Computed values

K2CoI4 (P21/m, #11), +0.8% biaxial strain parallel to (001) by optB88-vdW → largest local magnetic moment (spin contribution) 2.329 Bohr magnetons
Sr3VO4 (Pm-3m, #221) by vdW-DF-C09 → largest local magnetic moment (spin contribution) 2.672 Bohr magnetons
AgPtFeF6 (P-31c, #163) by DFT (r2SCAN) → largest local magnetic moment (spin contribution) 4.170 Bohr magnetons
Ni4Hf4Ge7 (I4/mmm, #139) by DFT-PBE → largest local magnetic moment (spin contribution) 0.000 Bohr magnetons
ZrCr2MoN4 (P3m1, #156), P3m1 ordering, 12% unlike pairs by DFT-PBEsol (remark: not the ground state; doubtful: a reported test of magnetic order or of stability may not show what is said of it) → largest local magnetic moment (spin contribution) 0.002 Bohr magnetons
cubic SrVO3 (Pm-3m, #221), magnetic ordering: ferromagnetic by DFT (r2SCAN) (remark: doubtful) → largest local magnetic moment (spin contribution) 1.017 Bohr magnetons
Na2La2Mn3O10 (I4/mmm, #139) by DFT (r2SCAN) → largest local magnetic moment (spin contribution) 2.940 Bohr magnetons